formula & case & functional & remark & gas-phase electronic part of the Gibbs energy barrier at 25 °C [kJ/mol] & continuum solvation part of the Gibbs energy barrier at 25 °C [kJ/mol] & zero-point part of the Gibbs energy barrier at 25 °C [kJ/mol] & thermal enthalpy part of the Gibbs energy barrier at 25 °C [kJ/mol] & entropic (-TΔS) part of the Gibbs energy barrier at 25 °C [kJ/mol] \\
\hline
the aqueous cleavage of the B-O bond of B(OH)2-OSi(OH)3 (a cluster model of borosilicate glass) by F⁻ with NH4⁺ & 3 further explicit waters, etchant at 1 mol/L, its parts already together, associative path & ωB97M-V/SMD//B3LYP-D4 & this method missed its lab check & 31.2 & 35.2 & -6.8 & 0.4 & -2.0 \\
the aqueous cleavage of the Si-O bond of SiH3-OSiH3 (a cluster model of hydrogen silsesquioxane) by H3PO4 & 3 further explicit waters, etchant at 1 mol/L, direct path with no adduct & ωB97M-V/SMD//B3LYP-D4 & this method missed its lab check; a lower path may exist & -20.3 & 29.2 & 0.1 & -3.1 & 56.4 \\
In–O scission by 2 HF(aq) in the In(OH)2(H2O)-OIn(OH)2(H2O) cluster representing In2O3 & via initial addition of the incoming ligand to the metal, 1 M etchant as a preformed complex, 3 added explicit waters & ωB97M-V/SMD//B3LYP-D4 & this method missed its lab check; the metal has fewer neighbors than in many solids, so may react far more easily than its film; the metal may hold too few waters; ωB97M-V's barriers on metals are below measured ones; forms with a further bridge, which can be much lower, were left out & 41.9 & 7.5 & -6.7 & -1.1 & 0.3 \\
the aqueous cleavage of the Ge-H bond of GeH(GeH3)2-H (a cluster model of germanium) by F⁻ & 4 further explicit waters, etchant at 1 mol/L, direct path with no adduct & ωB97M-V/SMD//B3LYP-D4 & this method missed its lab check; ωB97M-V's barriers for Ge and SiGe are far above those from measured etch rates & 76.0 & 45.7 & -4.4 & 0.3 & 53.3 \\
HF/H3O⁺ pathway for Si–O cleavage of the SiO_xN_y model cluster SiF3-OSi(NH2)3 in water & associative mechanism, 3 additional explicit waters, preformed etchant complex at 1 mol/L & ωB97M-V/SMD//B3LYP-D4 & this method missed its lab check & 18.7 & 27.9 & -8.0 & -3.5 & 7.5 \\
aqueous cleavage of the Si-Si bond of SiH2-SiH2 in the ring SiH2(SiH2)4 (a cluster model of amorphous silicon) by F⁻ & extra explicit waters: 3, etchant: 1 M, mechanism: associative & ωB97M-V/SMD//B3LYP-D4 & this method missed its lab check & -67.7 & 88.6 & -0.6 & -2.8 & 63.0 \\
aqueous-phase scission of the Si-C linkage by HF in the SiF3-CH3 cluster representing a low-κ SiCOH dielectric & no further explicit waters, etchant at 1 mol/L, direct path with no adduct & ωB97M-V/SMD//B3LYP-D4 & this method missed its lab check & 164.8 & -25.3 & -3.3 & -3.7 & 35.9 \\
the aqueous oxidation of the Si-Si bond of Si(SiH3)(CH3)(OH)-SiH3 (a cluster model of silicon with carbon) by H2O2 & 3 further explicit waters, etchant at 1 mol/L, multistep oxidation & ωB97M-V/SMD//B3LYP-D4 & this method missed its lab check & 6.0 & 53.1 & 2.8 & -3.8 & 61.1 \\
B(OH)2–OB(OH)2 + H3O⁺(aq) (B–O acid hydrolysis, B2O3 cluster model) & extra explicit waters: 3, etchant: 1 M, mechanism: associative & ωB97M-V/SMD//B3LYP-D4 & this method missed its lab check; probably too high, as the hydronium must stay beside the bond & -15.9 & 6.5 & 12.6 & -5.2 & 64.3 \\
the aqueous cleavage of the Si-O bond of Si-OH at a corner of the cube Si8O12, whose other corners bear H (a cluster model of SiO2) by HF with H3O⁺ & 3 further explicit waters, etchant at 1 mol/L, its parts already together, associative path & ωB97M-V/SMD//B3LYP-D4 & this method missed its lab check & 12.9 & -13.1 & 11.9 & -1.2 & 60.9 \\
H2F3⁻-mediated Si–O bond scission in aqueous Si(CH3)3-OSi(OH)3 (a molecular model of a silylated oxide or low-dielectric-constant film) & 3 additional explicit water molecules, 1 M etchant, direct pathway without adduct formation & ωB97M-V/SMD//B3LYP-D4 & this method missed its lab check & -43.1 & 50.6 & 8.5 & -1.5 & 61.2 \\
aqueous-phase H2O2 oxidation of the Si-Si bond in a SiH(GeH3)(SiH3)-SiH3 cluster representing SiGe & 3 extra explicit H2O, [etchant] = 1 M, multistep oxidation pathway & ωB97M-V/SMD//B3LYP-D4 & this method missed its lab check & 65.2 & 10.1 & 0.8 & -4.2 & 62.2 \\
aqueous-phase OH⁻ attack cleaving the B–O linkage of a B(OH)F-OSi(OH)3 cluster representing borosilicate glass & extra explicit waters: 3, etchant: 1 M, mechanism: associative & ωB97M-V/SMD//B3LYP-D4 & this method missed its lab check & 27.8 & 43.3 & -6.4 & 1.4 & -2.2 \\
the aqueous cleavage of the Ge-Cl bond of Ge(OH)3-Cl by water & 3 further explicit waters, in pure water, associative path & ωB97M-V/SMD//B3LYP-D4 & this method missed its lab check & -30.9 & -2.6 & 12.6 & -5.4 & 54.6 \\
NH3-aided aqueous reaction of water with the SiO2 model cluster SiF3-OSiH3 that breaks the Si–O bond & extra explicit waters: 3, etchant: 1 M, mechanism: associative & ωB97M-V/SMD//B3LYP-D4 & this method missed its lab check & 105.7 & -44.5 & -9.7 & -7.0 & 15.3 \\
Si-Si bond breaking by H2O with the aid of F⁻(aq) for silicon modeled as a Si(SiH3)2(OH)-SiH3 cluster & 3 additional explicit water molecules, 1 M etchant, direct pathway without adduct formation & ωB97M-V/SMD//B3LYP-D4 & this method missed its lab check & -42.2 & 68.7 & 0.8 & -1.3 & 56.9 \\